Simulation summary

Task: estimate the r²SCAN result for intermetallic SrGa2Sn4 (Cmmm).
Answer: volume per atom 27.5 Å³/atom